formula; symmetry; method; remark; mixing enthalpy with respect to R-3c Zr3O2 and R-3c Zr3N2 [meV atom⁻¹]
Zr6O3N; R3; HSE06; doubtful: it includes the strain energy of another functional's geometry; -12.91